First-principles data

crystal	symmetry	case	method	remark	formation energy E_f [eV]
orthorhombic Rh5 Sr2 Zn5	Pmmm, No. 47	neutral Sr-site vacancy (V_Sr) (next to 12 Rh and 6 Zn), supercell size: 24 atoms, reference: pure elements	hybrid DFT (HSE06)	doubtful: it includes the strain energy of another functional's geometry	3.4
tetragonal Be1 Cd1 Se2	P-4m2, No. 115	neutral Se-site vacancy (V_Se), supercell size: 32 atoms, reference: pure elements	hybrid DFT (HSE06)	doubtful: it includes the strain energy of another functional's geometry	2.7
tetragonal Cu1 Fe1 Pd1 Pt1	I-4m2, No. 119	neutral antisite Pd on the Pt sublattice (Pd_Pt), supercell size: 32 atoms, reference: pure elements	r2SCAN+rVV10	-	0.3
tetragonal O12 W4 Y1	I4/mmm, No. 139	neutral interstitial H (Hᵢ), supercell size: 34 atoms, reference: pure elements	r2SCAN+SOC	doubtful: it includes the strain energy of another functional's geometry	3.4
orthorhombic Mo1 S6 Se2 Ta3	Imm2, No. 44	neutral Se self-interstitial (Seᵢ), supercell size: 24 atoms, reference: pure elements	HSE06+D3(BJ)	doubtful: it includes the strain energy of another functional's geometry	1.3
orthorhombic Cs2 Si1 Zn1	Cmcm, No. 63	neutral Si-site vacancy (V_Si), supercell size: 32 atoms, reference: pure elements	DFT (PBEsol)	doubtful	1.5
tetragonal Mn3 Ti2 W1	P4/mmm, No. 123	neutral antisite Mn on the Ti sublattice (Mn_Ti), supercell size: 24 atoms, reference: pure elements	DFT (PBEsol)	-	0.9
monoclinic Nb4 Si3 V1	C2/c, No. 15	neutral Si-site vacancy (v_Si) (next to 8 Nb and 2 Si), supercell size: 32 atoms, reference: pure elements	DFT (PBEsol)	-	3.3